## Sn$_{2}$Si$_{5}$Ge [No. 6]
HSE results
calculated band gap: 0.62 eV

## EuLaPd$_{2}$Sb$_{2}$ [No. 164]
HISS results
calculated band gap: 0.00 eV